{"formula": "La6Co2Pt", "sg": "P-31m", "xc": "r2SCAN+rVV10", "5d-projected electron count per La site in the occupied bands": 2.2, "normalized first moment of the occupied La 5d projected density of states about EF [eV]": -1.68, "4f-projected electron count per La site in the occupied bands": 0.2, "normalized first moment of the occupied La 4f projected density of states about EF [eV]": -1.67, "3d-projected electron count per Co site in the occupied bands": 8.0, "normalized first moment of the occupied Co 3d projected density of states about EF [eV]": -1.75}
{"formula": "Ti4Co3Rh", "sg": "R-3m, #166", "xc": "DFT (r2SCAN)", "3d-projected electron count per Ti site in the occupied bands": 2.9, "normalized first moment of the occupied Ti 3d projected density of states about EF [eV]": -2.40, "3d-projected electron count per Co site in the occupied bands": 7.8, "normalized first moment of the occupied Co 3d projected density of states about EF [eV]": -2.66, "4d-projected electron count per Rh site in the occupied bands": 8.3, "normalized first moment of the occupied Rh 4d projected density of states about EF [eV]": -3.79}
{"formula": "MgAu4Zn5", "sg": "C2/m, #12", "xc": "DFT (r2SCAN)", "5d-projected electron count per Au site in the occupied bands": 9.8, "normalized first moment of the occupied Au 5d projected density of states about EF [eV]": -5.17, "3d-projected electron count per Zn site in the occupied bands": 10, "normalized first moment of the occupied Zn 3d projected density of states about EF [eV]": -7.84}
{"formula": "Ag2ZnBr4", "sg": "I-42m, #121", "xc": "r2SCAN+rVV10", "4d-projected electron count per Ag site in the occupied bands": 9.9, "Ag 4d-band center vs. VBM (occupied states) [eV]": -2.13, "3d-projected electron count per Zn site in the occupied bands": 10, "Zn 3d-band center vs. VBM (occupied states) [eV]": -6.26, "4p-projected electron count per Br site in the occupied bands": 5.6, "Br 4p-band center vs. VBM (occupied states) [eV]": -2.49}